crystal & space group & functional & atomic volume [Å3/atom] \\
\hline
K3MnSc3Se8 & R-3m, rhombohedral & r2SCAN+rVV10 & 26.5 \\
Sr3Au2Zn & Pnma & r2SCAN & 30.4 \\
Sc5P4Se & I4/m, tetragonal & r2SCAN & 19.1 \\
Tl6BrCl5 & C2/m & r2SCAN+rVV10 & 32.8 \\